K2PtP2 (Cmcm) by r2SCAN+rVV10 -> closest P–P contact distance 2.18 Å, minimum Pt–P interatomic distance 2.40 Å, minimum K–P interatomic distance 3.22 Å
strontium yttrium sulfide Sr2YS3 (No. 70) by HSE06 -> calculated band gap Eg 0.00 eV
Zr6C2N (No. 162) by r2SCAN -> mean ε2 over 800–2500 nm (interband only, no Drude term) 21
cesium yttrium neptunium selenide Cs3Y3NpSe8 (No. 166) by r2SCAN+rVV10 shifted to the HSE06 gap -> ordinary refractive index at 589 nm 2.44, RI at 589 nm (along c) 2.24